PBE predicts that the cesium lutetium selenide CsLuSe2 [P63/mmc] has a density of 6.09 g/cm³, an energy above competing phases of -61 meV/atom and a cohesive energy of 4.20 eV/atom.

r2SCAN+rVV10 predicts that CuI [Pa-3] has a density of 6.43 g/cm³ and a cohesive energy of 2.89 eV/atom. Experiment gives CuI (F-43m) a cohesive energy of 2.65 eV per atom. Experiment gives CuI (cubic, F-43m) a density of 5.67 g/cm³ (298 K).

r2SCAN gives rutile chromium dioxide [P42/mnm] a density of 4.94 g/cm³, an energy above competing phases of -36 meV/atom, a cohesive energy of 5.24 eV/atom and a states at Fermi level of 0.14 per eV per atom. When it is measured, the density is 4.9 g/cm³ and the cohesive energy is 5.16 eV per atom.

r2SCAN predicts that the potassium lanthanum antimonide K3LaSb2 [I-42d] has a density of 3.20 g/cm³, an energy above competing phases of 75 meV/atom and a cohesive energy of 2.74 eV/atom.

r2SCAN predicts that NbI2Br2 [C2/m] has a density of 4.80 g/cm³, an energy above competing phases of 41 meV/atom and a cohesive energy of 3.11 eV/atom.

r2SCAN+U predicts that Cs5K2Fe2F11 [I4mm] has a density of 4.30 g/cm³ and an energy above competing phases of 29 meV/atom.

r2SCAN+U+rVV10 predicts that the barium manganese oxide Ba2Mn2O5 [Pbam] has a density of 6.15 g/cm³.

r2SCAN predicts that cesium tetrathioantimonate [R3c] has a density of 3.59 g/cm³, an energy above competing phases of 30 meV/atom and a cohesive energy of 3.14 eV/atom.